- (NH4)3NaSn4F12 [P1], (01-1) surface: DFT (r2SCAN) (remark: may be polar) surface energy 0.29 J/m²
- AlZr₃ [#223]: DFT (r2SCAN) formation energy -0.26 eV per atom
- AcBaFeMgO₅ [#99]: hybrid DFT (HSE06) theoretical band gap 3.44 eV
- InO₄P [#31]: DFT (r2SCAN) shear modulus 43 GPa, Young's modulus 103 GPa
- Ni3Ga2Al [P-6m2], (10-10) surface: RPA, on RPBE's structures adsorption energy of CO in the RPA -1.58 eV
- C₄Nb₃W [#221]: r²SCAN+rVV10 magnetic moment 0.00 μB per atom
- BaNiIr [Imma]: DFT (r2SCAN) density 11.18 g/cm³, energy above competing phases 185 meV/atom, cohesive energy 4.63 eV/atom, states at Fermi level 0.53 per eV per atom
- Cl₂Cs₃I [#123]: r²SCAN+rVV10 volume 38.1 Å³ per atom
- Al₆CsN₄O₄Rb [#21]: r²SCAN+rVV10 density 4.16 g/cm³, cohesive energy 5.51 eV/atom
- BaS₃Sn [#62]: r²SCAN+rVV10 density 4.78 g/cm³, energy above competing phases -18 meV/atom, cohesive energy 4.33 eV/atom; vs lab value: BaS3Sn (monoclinic): density 4.14 g/cm³ (experimental)
- Be₃Cu₂Rh [#123]: DFT (r2SCAN) magnetic moment 0.00 μB per atom
- TbTiSi [P4/nmm]: DFT (r2SCAN) bulk modulus 93 GPa